Calculated properties

- monoclinic hafnia (P21/c), interstitial Ag, charge +2, spin 1/2, about Ci symmetry, nucleus: Hf with 7 O at 2.02 to 2.31 Å, 3.31 Å from the atom with the most spin, mean of 2 alike: DD-PBE0 on HSE06 geometries (remark: hardly checked against measurements for such a metal; the isotropic part lacks core polarization) isotropic ¹⁷⁷Hf hyperfine coupling a -3.78 MHz, axial ¹⁷⁷Hf hyperfine coupling b (A∥ = a + 2b) -0.13 MHz